ZrTi2N2O (I4mm), (110) surface, 6.6 Å film by PBE -> work function Φ 2.35 eV
Co4Pt2Ni (C2/m), (100) surface, 8.5 Å film by optB88-vdW -> work function Φ 4.91 eV
CuBi (P63/mmc), (11-20) slab, 6.5 Å thick by PBE+D3 -> work function Φ 4.35 eV
ScMn2 Laves phase, (10-10) slab, 12.6 Å thick by RPBE (remark: doubtful) -> work function Φ 2.58 eV
LaCuAl3, (100) thin film, ≈8 Å thick, Cu → Ni substitution at the outermost Cu sites by LDA -> work function Φ 3.97 eV
ScV4N5 (P4/mmm), (1 0 1) slab, 11.3 Å thick by PBEsol (remark: doubtful: the cells may differ in a second way, such as a distortion that only some of them made, so their differences needn't come from the stated change) -> work function Φ 2.65 eV
L12 Ni3Fe (Pm-3m), (111) surface, 10.2 Å film by LDA -> work function Φ 5.38 eV
Si3CGe2 (P3m1), (11-20) slab, 7.3 Å thick by PBEsol -> work function Φ 4.70 eV
Ta2WSi6 (C222), (001) surface, 19.6 Å film by PBE -> work function Φ 4.03 eV
NbSiAs (P4/nmm), (1 0 0) slab, 5.3 Å thick by PBE+SOC -> work function Φ 4.51 eV
NbP (I41md), (110) surface, 7.1 Å film by PBE -> work function Φ 3.95 eV
δ-titanium(II) hydride (Fm-3m), (1 1 1) slab, 7.7 Å thick by r2SCAN -> work function Φ 4.09 eV
HfZr2N3 (P-3m1), (10-10) slab, 11.1 Å thick by PBEsol -> work function Φ 3.83 eV
NiRu (P4/mmm), (1 1 0) slab, 5.4 Å thick by PBEsol -> work function Φ 4.94 eV
ordered PtSe1.5Te0.5 (P3m1), two-dimensional (2D) nanosheet, 1 monolayer by LDA (remark: doubtful) -> work function Φ 4.89 eV
PdSn4 (Ccce), (0 0 1) slab, 9.8 Å thick by LDA -> work function Φ 4.35 eV